Computed values

## octafluorocyclobutane adsorbed on bare MgO(100), coverage 0.71 per nm², intact
r2SCAN+rVV10 results
shortest adsorbate–surface F–Mg distance: 2.52 angstrom